Simulation summary

## Na2SiTeO6 (space group R3)
DFT-PBEsol results
elastic constant C33: 115.0 GPa
elastic constant C44: 27.86 GPa
Voigt-Reuss-Hill Poisson ratio ν_VRH: 0.272
polycrystalline longitudinal sound velocity: 6.110 km s⁻¹
aggregate shear-wave velocity VS: 3.421 km s⁻¹
Debye temperature (elastic): 501.7 K

## Mg5Se2Te3 (space group I-4m2, no. 119)
hybrid DFT (HSE06) results
elastic constant C33: 49.78 GPa
elastic constant C44: 20.42 GPa
Voigt-Reuss-Hill Poisson ratio ν_VRH: 0.341
polycrystalline longitudinal sound velocity: 4.113 km s⁻¹
aggregate shear-wave velocity VS: 2.020 km s⁻¹
Debye temperature (elastic): 215.9 K

## intermetallic TiTaW2Mo4 (space group P4/mmm, no. 123)
DFT-PBEsol results
elastic constant C33: 448.0 GPa
elastic constant C44: 92.48 GPa
Voigt-Reuss-Hill Poisson ratio ν_VRH: 0.316
polycrystalline longitudinal sound velocity: 5.587 km s⁻¹
aggregate shear-wave velocity VS: 2.896 km s⁻¹
Debye temperature (elastic): 386.2 K

## Ti4GaC2P (space group P-6m2)
DFT-PBEsol results
elastic constant C33: 302.5 GPa
elastic constant C44: 135.7 GPa
Voigt-Reuss-Hill Poisson ratio ν_VRH: 0.223
polycrystalline longitudinal sound velocity: 7.876 km s⁻¹
aggregate shear-wave velocity VS: 4.705 km s⁻¹
Debye temperature (elastic): 662.5 K

## SrSiP2 (space group I-42d, no. 122)
DFT-PBEsol results
elastic constant C33: 56.67 GPa
elastic constant C44: 24.84 GPa
ω_max(Γ) of the simulation cell: 489.9 1/cm
Voigt-Reuss-Hill Poisson ratio ν_VRH: 0.297
polycrystalline longitudinal sound velocity: 5.366 km s⁻¹
aggregate shear-wave velocity VS: 2.883 km s⁻¹

## Lu2CN2O2 (space group P63/mmc, no. 194)
DFT-PBEsol results
elastic constant C33: 269.2 GPa
elastic constant C44: 11.21 GPa
Voigt-Reuss-Hill Poisson ratio ν_VRH: 0.398

## AuNi2Si (space group I4/mcm)
DFT-PBEsol results
elastic constant C33: 297.6 GPa
elastic constant C44: 58.29 GPa
ω_max(Γ) of the simulation cell: 387.6 1/cm
Voigt-Reuss-Hill Poisson ratio ν_VRH: 0.360
polycrystalline longitudinal sound velocity: 4.836 km s⁻¹
aggregate shear-wave velocity VS: 2.261 km s⁻¹

## intermetallic SrAlLaIn (space group P4mm, no. 99)
hybrid DFT (HSE06) results
elastic constant C33: 50.00 GPa
elastic constant C44: 38.03 GPa
Voigt-Reuss-Hill Poisson ratio ν_VRH: 0.251
polycrystalline longitudinal sound velocity: 3.722 km s⁻¹
aggregate shear-wave velocity VS: 2.146 km s⁻¹
Debye temperature (elastic): 226.8 K

## Fr2AuCl5 (space group P4/mmm)
DFT-PBEsol results
elastic constant C33: 31.13 GPa
elastic constant C44: 7.13 GPa
Voigt-Reuss-Hill Poisson ratio ν_VRH: 0.259
polycrystalline longitudinal sound velocity: 2.054 km s⁻¹
aggregate shear-wave velocity VS: 1.171 km s⁻¹
Debye temperature (elastic): 119.9 K

## Al2Cd2Se3Te2 (space group P-3m1, no. 164)
rVV10 results
elastic constant C33: 51.40 GPa
elastic constant C44: 11.08 GPa
Voigt-Reuss-Hill Poisson ratio ν_VRH: 0.297

## Cd2MgS2Se (space group I-4m2, no. 119)
DFT-PBEsol results
elastic constant C33: 65.50 GPa
elastic constant C44: 24.82 GPa
Voigt-Reuss-Hill Poisson ratio ν_VRH: 0.365
polycrystalline longitudinal sound velocity: 4.289 km s⁻¹
aggregate shear-wave velocity VS: 1.975 km s⁻¹
Debye temperature (elastic): 226.3 K

## WB2 (space group R-3m)
DFT-PBEsol results
elastic constant C33: 931.6 GPa
elastic constant C44: 294.0 GPa
Voigt-Reuss-Hill Poisson ratio ν_VRH: 0.195
polycrystalline longitudinal sound velocity: 7.391 km s⁻¹
aggregate shear-wave velocity VS: 4.550 km s⁻¹
Debye temperature (elastic): 706.8 K

## Ru2LaSi2N (space group I4/mmm, no. 139)
hybrid DFT (HSE06) results
elastic constant C33: 280.9 GPa
elastic constant C44: 67.59 GPa
Voigt-Reuss-Hill Poisson ratio ν_VRH: 0.331
polycrystalline longitudinal sound velocity: 6.298 km s⁻¹
aggregate shear-wave velocity VS: 3.164 km s⁻¹
Debye temperature (elastic): 420.7 K

## intermetallic HfNbCu (space group P4/nmm, no. 129)
DFT-PBEsol results
elastic constant C33: 236.0 GPa
elastic constant C44: 59.42 GPa
c-axis unscreened plasma energy: 3.660 eV
bulk resistivity × MFP, directional mean: 8.460 10⁻¹⁶ Ω m²
basal-plane resistivity scaling figure of merit (ρ0λ): 6.670 10⁻¹⁶ Ω m²
ρ × λ parallel to the c axis: 18.25 10⁻¹⁶ Ω m²

## SrZrN2 (strontium zirconium nitride) (space group R-3m, no. 166)
DFT-PBEsol results
elastic constant C33: 344.6 GPa
elastic constant C44: 107.8 GPa
Voigt-Reuss-Hill Poisson ratio ν_VRH: 0.210
polycrystalline longitudinal sound velocity: 7.283 km s⁻¹
aggregate shear-wave velocity VS: 4.410 km s⁻¹
Debye temperature (elastic): 598.1 K

## intermetallic Lu2PdAl6 (space group P-3m1, no. 164)
DFT-PBEsol results
elastic constant C33: 124.0 GPa
elastic constant C44: 31.68 GPa
Voigt-Reuss-Hill Poisson ratio ν_VRH: 0.314
polycrystalline longitudinal sound velocity: 4.810 km s⁻¹
aggregate shear-wave velocity VS: 2.507 km s⁻¹
Debye temperature (elastic): 318.4 K

## SnSc4O2Se (space group P-6m2, no. 187)
DFT-PBEsol results
elastic constant C33: 219.7 GPa
elastic constant C44: 87.06 GPa
Voigt-Reuss-Hill Poisson ratio ν_VRH: 0.243
polycrystalline longitudinal sound velocity: 6.307 km s⁻¹
aggregate shear-wave velocity VS: 3.674 km s⁻¹
Debye temperature (elastic): 486.2 K

## Ti2Nb2C3 (titanium niobium carbide) (space group I4/mmm, no. 139)
DFT-PBEsol results
elastic constant C33: 413.2 GPa
elastic constant C44: 118.2 GPa
Voigt-Reuss-Hill Poisson ratio ν_VRH: 0.261
polycrystalline longitudinal sound velocity: 8.223 km s⁻¹
aggregate shear-wave velocity VS: 4.674 km s⁻¹
Debye temperature (elastic): 676.7 K

## MgPb3S2Se2 (space group R3m, no. 160)
DFT-PBEsol results
elastic constant C33: 90.33 GPa
elastic constant C44: 43.58 GPa
Voigt-Reuss-Hill Poisson ratio ν_VRH: 0.286
polycrystalline longitudinal sound velocity: 3.709 km s⁻¹
aggregate shear-wave velocity VS: 2.032 km s⁻¹
Debye temperature (elastic): 230.7 K

## CaZrGa (space group P4/nmm)
DFT-PBEsol results
elastic constant C33: 80.30 GPa
elastic constant C44: 22.90 GPa
orientationally averaged unscreened plasma frequency: 3.237 eV
ab-plane unscreened plasma frequency: 3.829 eV
c-axis unscreened plasma energy: 1.449 eV
bulk resistivity × MFP, directional mean: 18.19 10⁻¹⁶ Ω m²

## intermetallic Mg3Ir2PdIn3 (space group P-62m, no. 189)
DFT-PBEsol results
elastic constant C33: 150.2 GPa
elastic constant C44: 42.00 GPa
Voigt-Reuss-Hill Poisson ratio ν_VRH: 0.329
polycrystalline longitudinal sound velocity: 4.255 km s⁻¹
aggregate shear-wave velocity VS: 2.148 km s⁻¹
Debye temperature (elastic): 276.6 K

## Ba3Sc4O9 (barium scandium oxide) (space group R-3, no. 148)
DFT-PBEsol results
elastic constant C33: 271.9 GPa
elastic constant C44: 45.29 GPa
Voigt-Reuss-Hill Poisson ratio ν_VRH: 0.284
polycrystalline longitudinal sound velocity: 6.362 km s⁻¹
aggregate shear-wave velocity VS: 3.494 km s⁻¹
Debye temperature (elastic): 479.8 K

## K3Cu3Sb2 (potassium copper antimonide) (space group R-3m, no. 166)
DFT-PBEsol results
elastic constant C33: 42.87 GPa
elastic constant C44: 14.78 GPa
Voigt-Reuss-Hill Poisson ratio ν_VRH: 0.287
polycrystalline longitudinal sound velocity: 2.994 km s⁻¹
aggregate shear-wave velocity VS: 1.637 km s⁻¹
Debye temperature (elastic): 180.8 K

## LaAgAs (lanthanum silver arsenide) (space group P63/mmc, no. 194)
DFT-PBEsol results
elastic constant C33: 88.71 GPa
elastic constant C44: 44.87 GPa
Voigt-Reuss-Hill Poisson ratio ν_VRH: 0.287
polycrystalline longitudinal sound velocity: 4.234 km s⁻¹
aggregate shear-wave velocity VS: 2.315 km s⁻¹
Debye temperature (elastic): 270.5 K

## Sr2CdO3 (space group P-3m1)
DFT-PBEsol results
elastic constant C33: 167.3 GPa
elastic constant C44: 47.88 GPa
Voigt-Reuss-Hill Poisson ratio ν_VRH: 0.314
polycrystalline longitudinal sound velocity: 5.267 km s⁻¹
aggregate shear-wave velocity VS: 2.743 km s⁻¹
Debye temperature (elastic): 367.2 K

## Ba2CaScSb2 (space group P-4m2)
optB88-vdW results
elastic constant C33: 33.14 GPa
elastic constant C44: 8.03 GPa
Voigt-Reuss-Hill Poisson ratio ν_VRH: 0.295

## Sr4N2HCl (space group R-3m, no. 166)
PBE0 results
elastic constant C33: 75.14 GPa
elastic constant C44: 25.39 GPa
Voigt-Reuss-Hill Poisson ratio ν_VRH: 0.230
polycrystalline longitudinal sound velocity: 4.683 km s⁻¹
aggregate shear-wave velocity VS: 2.775 km s⁻¹
Debye temperature (elastic): 329.6 K

## SrCuNiP2 (space group I-4m2)
hybrid DFT (HSE06) results
elastic constant C33: 198.0 GPa
elastic constant C44: 93.64 GPa
Voigt-Reuss-Hill Poisson ratio ν_VRH: 0.217
polycrystalline longitudinal sound velocity: 5.959 km s⁻¹
aggregate shear-wave velocity VS: 3.580 km s⁻¹
Debye temperature (elastic): 470.4 K

## MnAlSi (manganese aluminum silicide) (space group I4mm, no. 107)
BEEF-vdW results
elastic constant C33: 287.0 GPa
elastic constant C44: 187.8 GPa
Voigt-Reuss-Hill Poisson ratio ν_VRH: 0.184
polycrystalline longitudinal sound velocity: 8.470 km s⁻¹
aggregate shear-wave velocity VS: 5.273 km s⁻¹
Debye temperature (elastic): 752.4 K

## Zr3CN2 (space group P-3m1, no. 164)
DFT-PBEsol results
elastic constant C33: 445.2 GPa
elastic constant C44: 190.1 GPa
orientationally averaged unscreened plasma frequency: 7.210 eV
ab-plane unscreened plasma frequency: 7.211 eV
c-axis unscreened plasma energy: 7.207 eV
bulk resistivity × MFP, directional mean: 8.653 10⁻¹⁶ Ω m²

## Ta2Mo (space group P4/nmm)
hybrid DFT (HSE06) results
elastic constant C33: 328.2 GPa
elastic constant C44: 91.70 GPa
Voigt-Reuss-Hill Poisson ratio ν_VRH: 0.321
polycrystalline longitudinal sound velocity: 4.858 km s⁻¹
aggregate shear-wave velocity VS: 2.493 km s⁻¹
Debye temperature (elastic): 322.3 K

## Hf4PtCu (space group P4/mmm)
DFT-PBEsol results
elastic constant C33: 173.2 GPa
elastic constant C44: 79.75 GPa
orientationally averaged unscreened plasma frequency: 3.646 eV
ab-plane unscreened plasma frequency: 4.041 eV
c-axis unscreened plasma energy: 2.689 eV
bulk resistivity × MFP, directional mean: 17.07 10⁻¹⁶ Ω m²